Calculated properties

1. beta-trisilicon tetranitride, O replacing N, N site, CN = 3 (Si), d_avg = 1.73 Å, M = 0 μB (q = +1), 1 μB (q = 0): HISS (remark: one charge is never the lowest (negative U); one vibration describes it poorly; such barriers missed their lab check, and real ones can be far lower) classical activation energy for hole capture at charge 0, from the CC diagram 1.14 eV
2. monoclinic hafnium(IV) oxide, Hg replacing Hf, overall spin moment 0 μB when the defect charge is +2, 1 μB when it is +1: r2SCAN (remark: the host also self-traps holes; such barriers missed their lab check, and real ones can be far lower) classical activation energy for hole capture at charge +1, from the CC diagram 0.08 eV, ΔEb for h⁺ capture (Marcus), initial charge state +1 0.08 eV
3. A-type lanthanum sesquioxide, Mn replacing La, overall spin moment 2 μB when the defect charge is +2, 3 μB when it is +1: HISS (remark: one charge is never the lowest (negative U); the carrier changes its orbital on the way; the host also self-traps holes; from an extrapolated curve; such barriers missed their lab check, and real ones can be far lower) classical activation energy for hole capture at charge +1, from the CC diagram 0.00 eV
4. alpha-aluminum(III) oxide (R-3c), C interstitial, overall spin moment 0 μB when the defect charge is +2, 1 μB when it is +1, metastable arrangement when it is +2: HISS (remark: the same atoms are lower as another defect; one charge is never the lowest (negative U); from an extrapolated curve; such barriers missed their lab check, and real ones can be far lower) classical thermal barrier for electron capture from the 1D configuration-coordinate model, starting charge state +2 0.04 eV
5. ordered Hf0.5Zr0.5O2 (Pc), Zr-site vacancy, overall spin moment 0 μB when the defect charge is -2, 1 μB when it is -3, metastable arrangement when it is -2: HSE06 (remark: a lower electronic state was found; one charge is never the lowest (negative U); from an extrapolated curve; such barriers missed their lab check, and real ones can be far lower) classical thermal barrier for electron capture from the 1D configuration-coordinate model, starting charge state -2 0.02 eV, Marcus barrier for electron capture in charge state -2 0.02 eV
6. wurtzite zinc monoxide (P6_3mc), N interstitial, overall spin moment 1 μB when the defect charge is +2, 2 μB when it is +1, metastable arrangement when it is +2: HSE06 (remark: one charge is never the lowest (negative U); such barriers missed their lab check, and real ones can be far lower) classical thermal barrier for electron capture from the 1D configuration-coordinate model, starting charge state +2 0.21 eV, classical activation energy for hole capture at charge +1, from the CC diagram 0.29 eV
7. alpha-quartz silicon(IV) oxide (P3_221), complex formed by an O-site vacancy and P replacing Si, overall spin moment 0 μB when the defect charge is +1, 1 μB when it is 0, metastable arrangement when it is 0: HISS (remark: the carrier changes its orbital on the way; from an extrapolated curve; such barriers missed their lab check, and real ones can be far lower) classical thermal barrier for electron capture from the 1D configuration-coordinate model, starting charge state +1 0.00 eV
8. diamond-cubic germanium (Fd-3m), Os at a substitutional site, overall spin moment 0 μB when the defect charge is 0, 1 μB when it is -1: HSE06 (remark: from an extrapolated curve; such barriers missed their lab check, and real ones can be far lower) classical thermal barrier for electron capture from the 1D configuration-coordinate model, starting charge state 0 0.02 eV, Marcus barrier for electron capture in charge state 0 0.02 eV, classical activation energy for hole capture at charge -1, from the CC diagram 2.05 eV, ΔEb for h⁺ capture (Marcus), initial charge state -1 1.08 eV
9. 4H-carborundum, Ga replacing Si, hexagonal Si site, spin moment 1 μB in charge state 0 and 0 μB in charge state -1: DD-r²SCAN (remark: from an extrapolated curve; such barriers missed their lab check, and real ones can be far lower) classical activation energy for hole capture at charge -1, from the CC diagram 0.03 eV, ΔEb for h⁺ capture (Marcus), initial charge state -1 0.01 eV
10. zinc blende Si0.5Ge0.5, complex formed by the F interstitial and a Si-site vacancy, chemically ordered alloy, total spin moment of 1 μ_B in the 0 charge state and 2 μ_B in the -1 charge state: HISS (remark: the same atoms are lower as another defect; the spin is unsure; from an extrapolated curve; such barriers missed their lab check, and real ones can be far lower) classical activation energy for hole capture at charge -1, from the CC diagram 0.96 eV
11. diamond cubic elemental silicon (Fd-3m), Sc at a substitutional site, overall spin moment 0 μB when the defect charge is +1, 1 μB when it is 0, metastable arrangement when it is +1: DD-r²SCAN (remark: one charge would lose its carrier to a band; the carrier changes its orbital on the way; such barriers missed their lab check, and real ones can be far lower) classical activation energy for hole capture at charge 0, from the CC diagram 0.10 eV
12. wurtzite gallium mononitride (P6_3mc), Mo interstitial, overall spin moment 3 μB when the defect charge is +3, 2 μB when it is +2: DD-r²SCAN (remark: from an extrapolated curve; such barriers missed their lab check, and real ones can be far lower) classical thermal barrier for electron capture from the 1D configuration-coordinate model, starting charge state +3 0.57 eV
13. indium gallium zinc oxide (InGaZnO4) (P2/m), S replacing O, with an ordered cation distribution, O site with local environment 2 Ga + 2 Zn, mean neighbour distance 2.03 Å, net spin moment 1 μB when the charge is +1 and 0 μB when it is 0, in a metastable geometry when it is 0: HSE06 (remark: one charge is never the lowest (negative U); such barriers missed their lab check, and real ones can be far lower) classical thermal barrier for electron capture from the 1D configuration-coordinate model, starting charge state +1 0.55 eV, Marcus barrier for electron capture in charge state +1 0.76 eV, classical activation energy for hole capture at charge 0, from the CC diagram 0.02 eV, ΔEb for h⁺ capture (Marcus), initial charge state 0 0.01 eV
14. β-gallium sesquioxide, interstitial Ga, overall spin moment 1 μB when the defect charge is +2, 0 μB when it is +1: HISS (remark: one charge is never the lowest (negative U); the host also self-traps holes; such barriers missed their lab check, and real ones can be far lower) classical activation energy for hole capture at charge +1, from the CC diagram 1.82 eV, ΔEb for h⁺ capture (Marcus), initial charge state +1 1.49 eV
15. cubic yttrium sesquioxide (Ia-3), O-site vacancy, overall spin moment 0 μB when the defect charge is +2, 1 μB when it is +1: DD-r²SCAN (remark: from an extrapolated curve; such barriers missed their lab check, and real ones can be far lower) classical thermal barrier for electron capture from the 1D configuration-coordinate model, starting charge state +2 1.12 eV
16. wurtzite aluminium nitride (P6_3mc), Ca replacing Al, overall spin moment 2 μB when the defect charge is +1, 1 μB when it is 0: HISS (remark: such barriers missed their lab check, and real ones can be far lower) classical activation energy for hole capture at charge 0, from the CC diagram 0.00 eV, ΔEb for h⁺ capture (Marcus), initial charge state 0 0.00 eV
17. tetragonal rutile tin(IV) oxide, W replacing Sn, overall spin moment 0 μB when the defect charge is +2, 1 μB when it is +1: HISS (remark: such barriers missed their lab check, and real ones can be far lower) classical thermal barrier for electron capture from the 1D configuration-coordinate model, starting charge state +2 0.10 eV, Marcus barrier for electron capture in charge state +2 0.10 eV, classical activation energy for hole capture at charge +1, from the CC diagram 0.59 eV, ΔEb for h⁺ capture (Marcus), initial charge state +1 0.54 eV